Calculated properties

Compound; Method; Remark; ΔrE for separately adsorbed species [eV]
splitting of surface-bound MoOI into surface-bound MoO and one iodine adatom on the molybdenum/silicon-terminated (110) face of tetragonal MoSi2; RPBE//rev-vdW-DF2; this method puts whole depositions too far uphill; 1.14